Calculated properties

r2SCAN meta-GGA gives an O atom (bonded to 4 Zn; 3.03 Å from the defect) at interstitial H (charge -1; as H on metal; nearest metals Zn at 1.6 Å, Zn at 1.9 Å, Ga at 2.2 Å, Ga at 3.0 Å and Ga at 3.1 Å) in amorphous Ga-Zn oxide (Ga:Zn = 1:1) (remark: such values missed their lab check; a learned potential made the glass; usually not the lowest form at this charge) a quadrupole coupling C_Q of ¹⁷O of 2.19 MHz and a field-gradient asymmetry η of 0.41.

r²SCAN+rVV10 predicts that a 3-atom Ir cluster on Si(100)-(2×1), with one OH and one H on each dimer, and every OH on the same side of the row (lowest form found, including any reaction with the surface) (remark: an atom lies within the surface; it reacts with the surface, and a lower structure may well be missing) has a shortest Ir-Ir distance within the cluster of 2.82 Å, a shortest distance to a surface H atom of 1.61 Å, a net Hirshfeld spin moment on the cluster of 0.3 μB and an adhesion energy against the free cluster frozen in this shape (positive if bound) of 16.00 eV.

r2SCAN meta-GGA gives cubic SiC (3C, F-43m) with 3.12% of the carbon atoms replaced by tin (1.5×10²¹ cm⁻³) (without spin-orbit coupling, periodic arrangement of neutral dopant atoms, undoped bulk r2SCAN cell dimensions) (remark: not checked against measurements; the valence band edge is ill-defined) a computed mean energy of the lowest impurity band in the gap (above the valence band edge) of 0.50 eV, a computed bottom of the lowest impurity band in the gap (above the valence band edge) of 0.33 eV, a computed top of the lowest impurity band in the gap (above the valence band edge) of 1.03 eV, a filling of the lowest impurity band in the gap of 100 %, a share on Sn of the lowest impurity band in the gap of 34 % and a share on Sn's neighbors of the lowest impurity band in the gap of 22 %.

LAK on r²SCAN geometries gives 3C-SiC (F-43m) with N on 0.926% of the Si sites (4.5×10²⁰ cm⁻³) (periodic array of neutral dopants, at the undoped r2SCAN lattice, site symmetry 3m, no spin-orbit coupling) (remark: not checked against measurements) a shift on doping of the lowest level into which the conduction band edge splits (minority spin) of -0.029 eV, a spectral weight of the lowest level into which the conduction band edge splits (minority spin) of 29 %, a shift on doping of the second-lowest level into which the conduction band edge splits (minority spin) of 0.041 eV and a spectral weight of the second-lowest level into which the conduction band edge splits (minority spin) of 66 %.